Simulation summary

Formula	Symmetry	System	Method	Remark	Resonant phonon-scattering frequency [THz]
ZnInGaO4	R3m	Er on In's site, ordered model, neutral	PBEsol (partly with r2SCAN force constants) + T-matrix	not checked against measurements; the real, disordered material conducts heat much less well	2.0
wurtzite BeO	P63mc	Zn on Be's site, neutral	HSE06 (partly with r2SCAN force constants) + T-matrix	not checked against measurements	4.7
C	Fd-3m	V on C's site, neutral, 1 unpaired electron	r2SCAN + T-matrix	not checked against measurements; leaves out scattering by the defect's spin or reorientation; rough, as its electronic state depends on the k-points	5.9
zinc blende Ge0.5Si0.5	F-43m	W at the Si position, ordered supercell, q = 0, 2 unpaired spins	r2SCAN + T-matrix	not checked against measurements; leaves out scattering by the defect's spin or reorientation; the real, disordered material conducts heat much less well	2.0
α-Ge	-	substitutional P atom, charge state +1	HSE06 (partly with r2SCAN force constants) + T-matrix	not checked against measurements	3.7
beta-N4Si3	-	Ti at the Si position, neutral charge state	PBEsol (partly with r2SCAN force constants) + T-matrix	not checked against measurements; this method makes the pure crystal's conductivity far too high	5.0
β-CSi	-	Pd at the Si position, charge state +2	PBEsol (partly with r2SCAN force constants) + T-matrix	not checked against measurements; the defect's scattering is probably a little low; a weak resonance can come from the cell's size; from a small supercell, whose images affect the defect strongly	4.1
wurtzite AlN	-	Pd at the Al position, uncharged, 3 unpaired e⁻	r2SCAN + T-matrix	not checked against measurements; leaves out scattering by the defect's spin or reorientation	3.3
hexagonal GaN	-	vacant N lattice site, charge state +1	PBEsol (partly with r2SCAN force constants) + T-matrix	not checked against measurements; the defect's scattering is probably a little low; a weak resonance can come from the cell's size; a lower structure may have been missed; this charge state may not be the stable one	2.6
BN	F-43m	interstitial As, charge +3	HSE06 (partly with r2SCAN force constants) + T-matrix	not checked against measurements; the defect's scattering is probably a little low; a weak resonance can come from the cell's size	8.0
diamond cubic Si	Fd-3m	substitutional Zr atom, charge state 0, optimized geometry with off-center Zr	PBEsol (partly with r2SCAN force constants) + T-matrix	not checked against measurements; from a small supercell, whose images affect the defect strongly	2.4
α-Al2O3	R-3c	Ni at the Al position, defect charge -1, spin magnetic moment 2 μB	PBEsol (partly with r2SCAN force constants) + T-matrix	not checked against measurements; the defect's scattering is probably a little low; a weak resonance can come from the cell's size; leaves out scattering by the defect's spin or reorientation	5.6